CuInSnSe4 (space group I-4) | HSE06 | calculated Eg^dir 1.31 eV
FeCo2B (space group Pnma) | r²SCAN | atomic volume 9.5 Å^3/atom